PtRu2 (C2/c) by r2SCAN → mean Pt-site bond distance (CN = 12) 2.711 angstrom
Ti2Pt3 (C2/m) by r2SCAN → mean Pt-site bond distance (CN = 12) 2.798 angstrom
Al3Pt (P21/m) by r2SCAN → mean Pt-site bond distance (CN = 12) 2.804 angstrom